{"formula": "monoclinic ordered Zr0.25Ti0.75N", "sg": "C2/m", "case": "(010) surface, 6.1 Å thick", "xc": "PBE", "density of states within about 0.2 eV of the Fermi level [states/eV per atom]": 0.476}
{"formula": "In (indium)", "case": "film, in (001) orientation,, thickness of about 9 Å, with substitution of the outermost In by Ga", "xc": "PBEsol", "remark": "doubtful", "density of states within about 0.2 eV of the Fermi level [states/eV per atom]": 0.387}